Simulation summary

| crystal | space group | theory | field gradient Vzz (Si) [×10²¹ V/m²] | field gradient's asymmetry (Si) | field gradient Vzz (C) [×10²¹ V/m²] | field gradient's asymmetry (C) |
|---|---|---|---|---|---|---|
| Y2Ru2Si2C | C2/m, no. 12 | r²SCAN | 3.54 | 0.73 | -3.25 | 0.41 |